Simulation summary

PtCu3Au2 (#65) was studied in DFT (r2SCAN), where its shear modulus equals 50.2 GPa, its Young's modulus equals 138 GPa, its Poisson ratio equals 0.37, its density equals 15.3 g/cm³, its hydrostatic bulk modulus equals 175 GPa and its universal anisotropy index equals 1.7.
Within DFT (r2SCAN), hexagonal BaVSe3 is found to have a unscreened plasma energy of free electrons of 1.62 eV, a lowest plasmon of 14.75 eV, a sunlight absorbed by an opaque piece of 69 %, a daylight through a 10 nm film of 60 %, a width of hyperbolic range of 0.00 eV and a mean interband ε2 from 800 to 2500 nm of 8.4.
AgZnF6 (#163) was studied in DFT (r2SCAN), where its field gradient Vzz (Ag) equals -14.9 ×10²¹ V/m², its field gradient's asymmetry (Ag) equals 0.29, its field gradient Vzz (Zn) equals -4.08 ×10²¹ V/m², its field gradient's asymmetry (Zn) equals 0.43, its quadrupole coupling size (Zn) equals 12.0 MHz and its highest NQR line (Zn) equals 3.49 MHz.
Ca7Sn3N2 (Cmmm) was studied in DFT (r2SCAN), where its states at Fermi level with spin-orbit coupling equals 0.08 per eV per atom.
Within r2SCAN+rVV10, PtTi2Te6 (#162) is found to have a states at the Fermi level per eV per atom of its element (Pt 5d) of 0.26, a states at the Fermi level per eV per atom of its element (Ti 3d) of 1.25, a states at the Fermi level per eV per atom of its element (Te 5s) of 0.008 and a states at the Fermi level per eV per atom of its element (Te 5p) of 0.13.
Within r2SCAN+rVV10, CsNaPtSb2 (#63) is found to have an energy above hull of 36 meV/atom, a cohesive energy of 3.27 eV/atom, a density of 6.32 g/cm³ and a formation energy with spin-orbit coupling of -0.530 eV/atom.
Within DFT (r2SCAN), CuCmOTe (#129) is found to have a mean Bader basin volume (Cu) of 14.4 Å³, a mean Bader basin volume (Cm) of 18.6 Å³, a mean Bader basin volume (O) of 12.5 Å³ and a mean Bader basin volume (Te) of 31.9 Å³.
Within DFT (r2SCAN), Ti8Si2C3N3 (#164) is found to have a reflectance (450 nm) of 47 %, a reflectance (550 nm) of 57 %, a reflectance (633 nm) of 62 % and a reflectance (650 nm) of 61 %.